Simulation summary

According to r2SCAN meta-GGA, cubic RaCaRh₂H₆ [Fm3̄m] has a magnetic moment of 0.00 μ_B/atom. According to r²SCAN+rVV10, TlPbLaCl6 [Imm2] has a cell volume per atom of 28.9 Å3/atom.